Calculated properties

La2AuAl in P21/m | r²SCAN | states at the Fermi level per eV per atom of its element (La 5d) 0.79 | states at the Fermi level per eV per atom of its element (La 4f) 0.083 | states at the Fermi level per eV per atom of its element (Au 5d) 0.062 | states at the Fermi level per eV per atom of its element (Al 3p) 0.50
Na2GeOSe2 in Cmc21 | r²SCAN | r2SCAN gap without the coupling 2.20 eV
Ni3Pt4Al2 in C2/m | r²SCAN | nearest neighbours (Ni–Al) 2.52 Å | nearest neighbours (Pt–Al) 2.59 Å | nearest neighbours (Ni–Pt) 2.60 Å
AuSe in C2/c | r²SCAN | states at the Fermi level per eV per atom of its element (Au 5d) 0.14 | states at the Fermi level per eV per atom of its element (Se 4p) 0.32
Ba8Sr2In in P-1 | r²SCAN | largest spin moment within a sphere 0.17 μB
CdNpF6 in Fm-3m | r2SCAN+U | electrons per atom (filled shells, F 2p) 5.5 | band centre from the valence band top (filled shells, F 2p) -3.52 eV
Ag2InGaTe4 in I-4 | r2SCAN+rVV10 | mean electron effective mass 0.09 electron masses
SrCu2Al9 in I41/amd | r²SCAN | field gradient Vzz (Sr) -0.43 ×10²¹ V/m² | field gradient's asymmetry (Sr) 0.00 | quadrupole coupling size (Sr) 3.16 MHz | highest NQR line (Sr) 0.527 MHz | field gradient Vzz (Cu) -0.39 ×10²¹ V/m² | field gradient's asymmetry (Cu) 0.67
Ba2Ca8Mg in P4/mmm | r²SCAN | calculated band gap 0.00 eV
DyPt8P2 in C2/m | r²SCAN (remark: 4f levels left out) | calculated band gap with spin-orbit coupling 0.00 eV
TiNiPdAu in I-4m2 | r²SCAN | plasma frequency 4.12 eV | rms Fermi velocity 4.98 ×10⁵ m/s | resistivity times mean free path 15.0 ×10⁻¹⁶ Ω m² | lowest plasma frequency 3.96 eV | highest plasma frequency 4.42 eV | resistivity times mean free path along best axis 12.8 ×10⁻¹⁶ Ω m²
La4Sb2N2Se in C2/m | r2SCAN+rVV10 | resistivity times mean free path along worst axis 201 ×10⁻¹⁶ Ω m²
Fr3(B12H12)Br in R-3m | r²SCAN | mean electron effective mass 0.40 electron masses
Na3PdGa3O8 in R-3m | r²SCAN | hole mass (in the ab plane) 1.8 m_e
BaSrAg5Al5 in Amm2 | r²SCAN | field gradient Vzz (Ba) 4.98 ×10²¹ V/m² | field gradient's asymmetry (Ba) 0.84 | quadrupole coupling size (Ba) 28.4 MHz | highest NQR line (Ba) 15.8 MHz | field gradient Vzz (Sr) 3.60 ×10²¹ V/m² | field gradient's asymmetry (Sr) 0.56
Ni2RhPt6 in C2/m | r²SCAN | sizes of spin moments (with spin-orbit coupling, Ni) 1.20 μB | sizes of spin moments (with spin-orbit coupling, Rh) 0.60 μB | sizes of spin moments (with spin-orbit coupling, Pt) 0.18 μB
CaGe in Cmcm | r²SCAN | field gradient Vzz (Ge) -10.3 ×10²¹ V/m² | field gradient's asymmetry (Ge) 0.75 | quadrupole coupling size (Ge) 49.0 MHz | highest NQR line (Ge) 7.78 MHz
KPdH2Cl8 in P-1 | r2SCAN+rVV10 | net magnetic moment 0.08 μB per atom
V2MnFe in Fm-3m | r²SCAN (remark: may be wrong, to judge by measurements) | Curie temperature 2610 K | mean field temperature 3270 K | Curie Weiss temperature -5290 K | magnon bandwidth 875 meV
Na2CuF6 in P21/c | r2SCAN shifted to the HSE06 gap | calculated onset above band gap 0.02 eV | onset of direct absorption at 10 per μm 3.02 eV | direct absorption at 589 nm 0.00 per μm | efficiency of an ideal solar cell 0.5 μm thick by direct absorption 8.0 %
Sr4Co3C5 in P-1 | r²SCAN | elastic constant (C45) -1.2 GPa | elastic constant (C46) 1.0 GPa | elastic constant (C56) 1.7 GPa
ScFeIr in Imma | r²SCAN | nearest neighbours (Fe–Fe) 2.45 Å | nearest neighbours (Fe–Ir) 2.54 Å | nearest neighbours (Sc–Fe) 2.91 Å
Zr8Ti in I4/mmm | r²SCAN | colour CIELAB (L*) 79 | colour CIELAB (a*) 3 | colour CIELAB (b*) 3 | colour CIELAB (C*) 4
Y2Rh4Cu2B in I4/mmm | r²SCAN | reflectance (450 nm) 54 % | reflectance (550 nm) 51 % | reflectance (633 nm) 52 % | reflectance (650 nm) 54 %
CaNiGe2O6 in C2/c | r2SCAN+U | net magnetic moment 0.00 μB per atom
Mg3AuIn in Pm-3m | r²SCAN | nearest neighbours (Mg–Au) 2.85 Å | nearest neighbours (Mg–In) 3.02 Å | nearest neighbours (Mg–Mg) 3.08 Å
YSc4 in I4/mmm | r²SCAN | reflectance (450 nm) 43 % | reflectance (550 nm) 46 % | reflectance (633 nm) 51 % | reflectance (650 nm) 52 %
Ra2YReO6 in Fm-3m | HSE | calculated band gap 0.76 eV
Sr2InIrO6 in P21/c | r²SCAN | bulk over shear modulus 2.53 | longitudinal sound speed 5.75 km/s | transverse sound speed 2.92 km/s | mean sound speed 3.28 km/s | Debye temperature 413 K | minimum lattice thermal conductivity 1.2 W/(m K)
Ta4Zn3 in P6/mmm | r²SCAN | states at the Fermi level 0.37 per eV per atom
BaNdFe2O5 in P4/mmm | r2SCAN+U shifted to the HSE06 gap | refractive index at 589 nm (across c) 2.39 | refractive index at 589 nm (along c) 0.76
Na2UPo3 in C2/m | r2SCAN+rVV10 | formation energy -0.86 eV per atom